Computed values

DD-RSH-CAM with spin-orbit coupling predicts that defect chalcopyrite CdGa2Te4 (space group I-4) has an offset of the lowest direct gap above the band gap calculated with DD-RSH-CAM of 0.07 eV.
DD-RSH-CAM with spin-orbit coupling predicts that KCuMgSiS4 (space group Pc, monoclinic) has an offset of the lowest direct gap above the band gap calculated with DD-RSH-CAM of 0.31 eV.
DD-RSH-CAM with spin-orbit coupling gives Rh2O3(III) an offset of the lowest direct gap above the band gap calculated with DD-RSH-CAM of 0.01 eV.
DD-RSH-CAM with spin-orbit coupling gives GaAlS2 (space group R3m) an offset of the lowest direct gap above the band gap calculated with DD-RSH-CAM of 1.26 eV.
DD-RSH-CAM with spin-orbit coupling predicts that LiBe2GaSe4 (space group I-42m, tetragonal) has an offset of the lowest direct gap above the band gap calculated with DD-RSH-CAM of 0.09 eV.
DD-RSH-CAM with spin-orbit coupling gives ThOSe (space group P4/nmm) an offset of the lowest direct gap above the band gap calculated with DD-RSH-CAM of 0.00 eV.
DD-RSH-CAM with spin-orbit coupling predicts that LaMg2TaN4 (space group P3121, trigonal) has an offset of the lowest direct gap above the band gap calculated with DD-RSH-CAM of 0.16 eV.
DD-RSH-CAM with spin-orbit coupling predicts that wurtzite-derived Zn2PN3 has an offset of the lowest direct gap above the band gap calculated with DD-RSH-CAM of 0.86 eV.
DD-RSH-CAM with spin-orbit coupling gives As2O3 (space group P21, monoclinic) an offset of the lowest direct gap above the band gap calculated with DD-RSH-CAM of 0.14 eV.
DD-RSH-CAM with spin-orbit coupling gives RbNbO3 (space group P4mm, tetragonal) an offset of the lowest direct gap above the band gap calculated with DD-RSH-CAM of 1.00 eV.
DD-RSH-CAM gives LiBO2 (space group I-42d, tetragonal) an offset of the lowest direct gap above the band gap calculated with DD-RSH-CAM of 0.03 eV.
DD-RSH-CAM with spin-orbit coupling predicts that ZnGa4Se5 (space group P-3m1, trigonal) has an offset of the lowest direct gap above the band gap calculated with DD-RSH-CAM of 0.00 eV.
DD-RSH-CAM with spin-orbit coupling predicts that KAuS (space group Cmcm, orthorhombic) has an offset of the lowest direct gap above the band gap calculated with DD-RSH-CAM of 0.24 eV.
DD-RSH-CAM with spin-orbit coupling gives Mg5Ga6O14 (space group C2/m) an offset of the lowest direct gap above the band gap calculated with DD-RSH-CAM of 0.05 eV.
DD-RSH-CAM with spin-orbit coupling gives CaPb4Te5 (space group C2/m) an offset of the lowest direct gap above the band gap calculated with DD-RSH-CAM of 0.03 eV.
DD-RSH-CAM with spin-orbit coupling predicts that α-Bi2O3 (space group P21/c) has an offset of the lowest direct gap above the band gap calculated with DD-RSH-CAM of 0.21 eV.